Computed values

We ran DFT (r2SCAN) on In3BAsSb3 (R3m) and found that its density of states within about 0.2 eV of the Fermi level is 0.069 states/eV per atom.
When rocksalt indium(III) arsenide (Fm$\bar{3}$m, no. 225) ((001) biaxial strain, ε$_∥$ = +2%, ε$_⊥$ = 0) is calculated with DFT (PBEsol), the density of states within about 0.2 eV of the Fermi level is 0.597 states/eV per atom, the mean Fermi velocity is 8.171 10⁵ m/s, the energy relative to the unstrained cell is 9.795 meV/atom and the mean in-plane stress, positive in tension is 3.197 GPa.
When BaPt$_2$Cu$_2$ (I4/mmm, no. 139) is calculated with optPBE-vdW, the density of states within about 0.2 eV of the Fermi level is 0.405 states/eV per atom.
We ran rSCAN on Sc$_3$As$_2$S (P$\bar{3}$m1, no. 164) (biaxially strained by +1.2% in the (0001) plane) and found that its density of states within about 0.2 eV of the Fermi level is 0.307 states/eV per atom.
We ran DFT (PBEsol) on YZn$_2$Al (R$\bar{3}$m, no. 166) (fixed YPd$_2$Al cell) and found that its density of states within about 0.2 eV of the Fermi level is 0.396 states/eV per atom, its mean Fermi velocity is 6.215 10⁵ m/s, its Drude plasma energy (mean over directions) is 5.090 eV, its Drude plasma energy (in the basal plane) is 4.665 eV, its Drude plasma energy (along c) is 5.848 eV and its resistivity times mean free path, ρλ (mean over directions) is 13.76 10⁻¹⁶ Ω m².
When ScZr$_2$Al$_6$ (P6/mmm, no. 191) is calculated with LAK, the density of states within about 0.2 eV of the Fermi level is 0.330 states/eV per atom.
When SrTiSb (I4/mmm, no. 139) ((110) biaxial strain, ε$_∥$ = +1%, ε$_⊥$ = 0) is calculated with OFR2, the density of states within about 0.2 eV of the Fermi level is 1.003 states/eV per atom, the energy relative to the unstrained cell is 1.569 meV/atom and the mean in-plane stress, positive in tension is 1.075 GPa.
When Sc$_3$Zr (P4/mmm, no. 123) is calculated with hybrid DFT (HSE06), the density of states within about 0.2 eV of the Fermi level is 1.087 states/eV per atom and the mean Fermi velocity is 2.845 10⁵ m/s.
We ran DFT (r2SCAN) on Ga$_2$SbS$_4$ (I4/m, no. 87) (remark: doubtful: a missing or small moment may come from starting with too little spin, or none) and found that its density of states within about 0.2 eV of the Fermi level is 0.652 states/eV per atom.
When PdCd (Pm$\bar{3}$m, no. 221) is calculated with DFT (r2SCAN), the density of states within about 0.2 eV of the Fermi level is 0.381 states/eV per atom.
When CaLaS$_2$ (P4/mmm, no. 123) is calculated with DFT-LDA, the density of states within about 0.2 eV of the Fermi level is 0.303 states/eV per atom, the mean Fermi velocity is 7.337 10⁵ m/s, the shear modulus (Hill average) is 45.49 GPa, the Young's modulus (Hill average) is 115.2 GPa, the elastic constant C11 is 138.8 GPa and the elastic constant C12 is 84.82 GPa.
We ran DFT (r2SCAN) on ordered LaP$_{0.25}$As$_{0.25}$Sb$_{0.5}$ (P2/m, no. 10) (ε_[001] = +0.5%, uniaxial) and found that its density of states within about 0.2 eV of the Fermi level is 0.072 states/eV per atom, its energy relative to the unstrained cell is 0.204 meV/atom and its uniaxial stress, positive in tension is 0.409 GPa.
We ran hybrid DFT (HSE06) on ZrCoZn (Cmcm, no. 63) (ε_[001] = +0.8%, uniaxial) and found that its density of states within about 0.2 eV of the Fermi level is 0.419 states/eV per atom, its energy relative to the unstrained cell is 0.465 meV/atom and its uniaxial stress, positive in tension is 1.269 GPa.
When NbTi$_3$Si$_2$Ge$_2$ (Pm, no. 6) is calculated with DFT-LDA, the density of states within about 0.2 eV of the Fermi level is 0.560 states/eV per atom.
When Hf$_3$TaC$_4$ (Pmmm, no. 47) is calculated with r2SCAN-L, the density of states within about 0.2 eV of the Fermi level is 0.185 states/eV per atom.
When RbIn$_2$ (Imma, no. 74) (fixed CsIn$_2$ cell) is calculated with DFT (r2SCAN), the density of states within about 0.2 eV of the Fermi level is 0.679 states/eV per atom.
We ran DFT (r2SCAN) on ordered Hf$_{0.25}$Zr$_{0.75}$P (Pm$\bar{3}$m, no. 221) and found that its density of states within about 0.2 eV of the Fermi level is 0.399 states/eV per atom.
When Ti$_2$WSi$_6$ (C222, no. 21) is calculated with N12-SX, the density of states within about 0.2 eV of the Fermi level is 0.198 states/eV per atom.
We ran SCAN+rVV10 on ZrTaNb2 (Fm-3m) and found that its density of states within about 0.2 eV of the Fermi level is 1.622 states/eV per atom and its mean Fermi velocity is 4.599 10⁵ m/s.
When CaCuAgIn (F$\bar{4}$3m, no. 216) is calculated with MS1, the density of states within about 0.2 eV of the Fermi level is 0.418 states/eV per atom and the mean Fermi velocity is 8.345 10⁵ m/s.
We ran r2SCAN+rVV10 on LuNi$_4$Al (F$\bar{4}$3m, no. 216) and found that its density of states within about 0.2 eV of the Fermi level is 0.731 states/eV per atom.
When B11 TiAu (P4/nmm, no. 129) is calculated with MS-PBEl, the density of states within about 0.2 eV of the Fermi level is 0.513 states/eV per atom and the mean Fermi velocity is 4.232 10⁵ m/s.
We ran PBEsol+SOC on WRuIr$_2$ (I$\bar{4}$m2, no. 119) (fixed WRuNi$_2$ cell) and found that its density of states within about 0.2 eV of the Fermi level is 0.625 states/eV per atom.
When BaRu$_2$GeP (I4mm, no. 107) is calculated with DFT (PBEsol), the density of states within about 0.2 eV of the Fermi level is 0.421 states/eV per atom, the shear modulus (Hill average) is 52.45 GPa, the Young's modulus (Hill average) is 129.0 GPa, the elastic constant C11 is 184.7 GPa, the elastic constant C12 is 83.27 GPa and the elastic constant C13 is 52.23 GPa.